Crystal & Symmetry & Case & Functional & Remark & Result \\
\hline
IrIn2 & I4/mcm & - & SevenNet-0 (machine-learned potential) & - & volume per atom 21.0 A^3/atom \\
rock-salt hafnium mononitride & - & +3.6% shear strain between [001] and [110] & HSE & - & DOS near E_F (about ±0.2 eV) 0.256 states/eV per atom; average Fermi velocity 12.49 10⁵ m/s; E(ε) − E(0) 5.459 meV per atom; shear stress 4.540 GPa \\
Hf2S3Te & P3m1 & - & r²SCAN & doubtful: it includes the strain energy of another functional's geometry & heat of formation -1.60 eV per atom \\
LaNaOS & P4/nmm & - & r²SCAN & without LO-TO splitting & highest optical phonon frequency at Γ 483 1/cm \\
SrPtAuZn & R3m & - & BEEF-vdW & - & theoretical band-gap energy 0.00 eV \\
CdHg2Zn2O5 & R3m & - & HSE & - & theoretical minimum vertical band gap 0.455 eV \\
RuRh3 & Pm-3m & - & r²SCAN & - & heat of formation 0.04 eV per atom \\
WMoRu2 & P4/mmm & - & PET-OMat-S (machine-learned potential) & - & heat of formation 0.06 eV per atom \\